First-principles data

- alumina (space group #58): HSE06@PBE theoretical energy band gap 5.14 eV [lab value: Al2O3 (phase not stated): band gap = 8.7 eV]